First-principles data

Within r2SCAN+rVV10, Ba2HI2Cl [P-4m2] is found to have an EFG tensor eigenvalue Vzz for Ba of 3.14 ×10²¹ V/m², a barium electric field gradient (EFG) asymmetry parameter of 1, an absolute value of eQV_zz/h at the barium nucleus of 17.9 MHz, a highest ν_NQR(Ba) of 10.3 MHz, an EFG tensor eigenvalue Vzz for H of 0.00 ×10²¹ V/m² and an EFG tensor eigenvalue Vzz for I of -4.95 ×10²¹ V/m². Within r2SCAN+rVV10, GaPbBrCl2 [P21/m] is found to have an average QTAIM atomic volume of Pb of 24.0 Å^3, an average QTAIM atomic volume of Ga of 30.3 Å^3, an average QTAIM atomic volume of Br of 38.5 Å^3 and an average QTAIM atomic volume of Cl of 30.5 Å^3. Within r2SCAN+rVV10, C5H12CuN2O4 [P-1] is found to have a modulus of rigidity of 7.4 GPa, a Young modulus of 19.3 GPa, a Poisson's ratio of 0.31, a calculated density of 1.92 g cm⁻³, a bulk modulus under hydrostatic loading of 16.7 GPa and a universal anisotropy index A^U of 1.2. Within DFT-r2SCAN, Ga2ZnAg4Mg2 [C2/m] is found to have a bare Drude plasma energy of 6.61 eV, a minimum unscreened plasma energy over polarizations of 6.21 eV, a lowest plasmon energy of 10.48 eV, a plasmonic FOM (−Re ε/Im ε) at 633 nm of 1.4, a solar absorptance of an opaque sample of 19 % and a luminous transmittance of a 10 nm thick film of 22 %. Ti3CoAu [Cmcm] was studied in DFT-r2SCAN, where its C11 equals 202 GPa, its C12 equals 116 GPa, its C13 equals 94.6 GPa, its C22 equals 187 GPa, its C23 equals 121 GPa and its C33 equals 182 GPa. Cu2AgPS4 [I-42m] was studied in DFT-r2SCAN, where its average net Bader charge per Ag atom equals 0.47 e, its average net Bader charge per Cu atom equals 0.56 e, its average net Bader charge per P atom equals 1.32 e and its average net Bader charge per S atom equals -0.73 e. Within DFT-r2SCAN, TaCoRuAl [F-43m] (remark: metallic, and in good metals electrons carry most of the heat) is found to have a K/G of 2.11, a longitudinal wave speed cL of 5.82 km/s, a transverse elastic wave velocity vt of 3.14 km/s, a Debye-averaged speed of sound of 3.50 km/s, a characteristic Debye temperature Θ of 434 K and a theoretical minimum κL of 1.2 W/mK. cubic perovskite NiAgF3 was studied in r2SCAN+U, where its incompressibility equals 103 GPa.